Calculated properties

Crystal; System; Theory; Remark; Transition level above valence band of 4H-SiC (+2/+1) [eV]; Transition level above valence band of 4H-SiC (+1/0) [eV]; Transition level below conduction band of 4H-SiC (+1/0) [eV]
interstitial C near the interface of SiO2 on 4H-SiC(1-100); 1.1 Å into the amorphous SiO2 from interface 1, bonded to 1 C + 1 O at charge +2, bonded to 1 O + 2 Si at charge -2; HSE; "one site in one model; includes a wider rearrangement of the stack; its rebonding leaves an atom further out short of a bond; the defect moves or rebonds away from this site; its depth differs with its charge; this method missed its lab check"; 0.96; 1.62; 1.51